Simulation summary

When Pb_Ga in ordered Ga0.5Al1.5O3 in R3, #146 (site fraction 1/4) is calculated with mBJ, the net spin magnetization integrated over the cell is 1 μ_B and the maximum site-projected spin moment is 0.261 μ_B.
We ran GGA-PBEsol on neutral V_Cu (site 2 of 4) in Au1 Cu2 I3 in P3m1, #156 (36-atom host supercell) (remark: doubtful) and found that its net spin magnetization integrated over the cell is 0.480 μ_B and its maximum site-projected spin moment is 0.052 μ_B.
We ran HSE06 hybrid DFT on a neutral Mo-on-Se antisite (site 1 of 4) in WMo3Se8 in Pmm2 (24-atom cell) (remark: doubtful) and found that its net spin magnetization integrated over the cell is 2 μ_B.
When neutral V_Cd (site 2 of 3) in Cd3 S5 Se1 Zn3 in P3m1, #156 (36-atom host supercell) is calculated with PBE+D3 (remark: doubtful: the moment doesn't fit the electron count, so bands are partly filled on this k-mesh), the net spin magnetization integrated over the cell is 0.611 μ_B and the maximum site-projected spin moment is 0.122 μ_B.
When P_Te in ordered WSe1.5Te0.5 in P3m1, #156 (25% P-doped) is calculated with DFT-LDA (remark: doubtful), the net spin magnetization integrated over the cell is 0.024 μ_B and the maximum site-projected spin moment is 0.002 μ_B.
When neutral V_Ga (site 1 of 3) in ordered Ga0.5Al0.5N in Cm, #8 (36-atom host supercell) is calculated with r2SCAN+D3(BJ)-ATM, the net spin magnetization integrated over the cell is 3 μ_B and the maximum site-projected spin moment is 0.506 μ_B.
When a neutral Sn vacancy (site 2 of 2) in HfSn3O8 in C222 (36-atom cell) is calculated with r2SCAN meta-GGA, the net spin magnetization integrated over the cell is 4 μ_B and the maximum site-projected spin moment is 0.816 μ_B.
When Ga substituting for Mg in MgZnSe2 in P3m1 (11.1% Ga) is calculated with r2SCAN meta-GGA (remark: doubtful: the moment doesn't fit the electron count, so bands are partly filled on this k-mesh), the net spin magnetization integrated over the cell is 0.750 μ_B and the maximum site-projected spin moment is 0.168 μ_B.
When neutral V_Sn in Ba2 O6 Sn1 Zr1 in Fm-3m, #225 (40-atom host supercell) is calculated with r2SCAN meta-GGA (remark: doubtful: the moment doesn't fit the electron count, so bands are partly filled on this k-mesh), the net spin magnetization integrated over the cell is 3.341 μ_B and the maximum site-projected spin moment is 0.478 μ_B.
When Fe substituting for Zn in wurtzite ZnS in P63mc (12.5% Fe) is calculated with GGA-PBE, the net spin magnetization integrated over the cell is 4 μ_B and the maximum site-projected spin moment is 3.282 μ_B.
We ran r2SCAN+D3(BJ)-ATM on N substituting for O in Li2PdO2 in Immm (4.17% N) and found that its net spin magnetization integrated over the cell is 1 μ_B and its maximum site-projected spin moment is 0.437 μ_B.
We ran GGA-PBEsol on neutral V_Sn (site 2 of 2) in ordered Ge0.5Sn1.5SiN4 in C2, #5 (28-atom host supercell) and found that its net spin magnetization integrated over the cell is 4 μ_B.